DFT results

compound	case	method	remark	result
reaction CoCp(CO)2* + O* → Co(cyclo[CCHCHCHCH])(CO)2* + OH* on Co(0001)	-	harmonic transition-state theory on RPBE//rev-vdW-DF2	a ligand is bound by another atom than usual; an adsorbate's ring lies on the surface, and has nearly left its metal	common logarithm of the rate constant of the back reaction in s⁻¹ per site, at 300 °C and unit coverages 6.8
Si2H6* dissociation to 2 SiH3* on CoSi(100) (mixed Co/Si termination) with a CH2CHCH2 coverage of 3.4 nm⁻²	A = 1.17 nm²	harmonic transition-state theory on rev-vdW-DF2	this method missed its lab check on clean surfaces' barriers; the layer rearranges into a higher form than its reference, and a lower one may exist; only an estimate, as no saddle converged	common logarithm of the rate constant of the back reaction in s⁻¹ per site, at 300 °C and unit coverages 3.4; log10 of the reactive sticking coefficient at 300 °C, neglecting site blocking by the layer -0.1
SiH4* + Cl* → SiH3* + HCl* step on Si-terminated TaSi2(10-12) bearing a Cl precoverage of 9.2 atoms per nm²	A = 1.53 nm²	harmonic transition-state theory on optB88-vdW//rev-vdW-DF2	the same calculation in rev-vdW-DF2 missed its lab check on clean surfaces' barriers; the surface itself rearranges; the layer rearranges into a higher form than its reference, and a lower one may exist; the layer has a lower arrangement that the search missed; the barrier may be too high, as the path starts above the reactants' lowest state; may include a further rebuilding of the surface; the layer is metastable; only an estimate, as no saddle converged	common logarithm of the rate constant of the back reaction in s⁻¹ per site, at 300 °C and unit coverages -14.3
dissociation of adsorbed Si3H8 into adsorbed SiH3SiH2 and SiH3 on Si-terminated NbSi2(10-12) with 6.5 preadsorbed Br atoms per nm²	A = 1.53 nm²	harmonic transition-state theory on rev-vdW-DF2	this method missed its lab check on clean surfaces' barriers; the surface itself rearranges; the layer rearranges into a higher form than its reference, and a lower one may exist; an adsorbed state may be short-lived; only an estimate, as no saddle converged	common logarithm of the rate constant of the back reaction in s⁻¹ per site, at 300 °C and unit coverages -10.5